DFT results

Formula  Space group  Method  Remark  Formation energy from the elements [eV/atom]
BeZnS2  Pmn21  LDA  -  -1.04
ordered W0.25Mo0.75N  No. 156  MS0  -  -0.02
Hf2SnPtSe8  No. 10  r2SCAN+D3(BJ)  -  -0.91
MoTa2VC3  No. 160  BEEF-vdW  -  -0.43
HfCu3  No. 221  rSCAN  -  0.13
TaNbRh2Pt2Zn2  C222  r²SCAN  -  -0.65
VWTiRu  No. 216  OFR2  -  -0.12
HfZr2  No. 191  r²SCAN  -  -0.04
lanthanum niobate  No. 36  WC  doubtful: it includes the strain energy of another functional's geometry  -3.23
KAu3S2  No. 164  MS1  -  -0.45
BaCdSe2  No. 194  LDA  doubtful: it includes the strain energy of another functional's geometry  -1.17
HfV3Ga2C2  P3m1  r2SCAN+SOC  -  -0.62